compound & symmetry & case & theory & result \\
\hline
LaY3Ge2Mo2O16 & C2 & +1.5% biaxial strain in the (010) plane & MACE-MPA-0 (machine-learned potential) & strain-induced change in total energy 4.636 meV per atom; average in-plane normal stress (+ tensile, − compressive) 3.775 GPa \\
BaO$_7$Si$_2$Zn$_2$ & Cmcm & shear strain of +4.5% between the [100] and [001] directions & r2SCAN meta-GGA & absorption edge at α = 10 μm⁻¹ 5.781 eV; optical reflectance for 589 nm light 6.951 %; RI at 589 nm 1.716; imaginary part of the refractive index at 589 nm 0.000; RI at 193 nm 1.941; imaginary part of the refractive index at 193 nm 0.250 \\
Ti4AlC2Se & P-6m2 & - & GAM & formation enthalpy -0.42 eV/atom \\
Fe$_5$Sc$_4$Zr & P4/mmm & under 2 GPa pressure & HSEsol & magnetic moment 0.74 μB/atom \\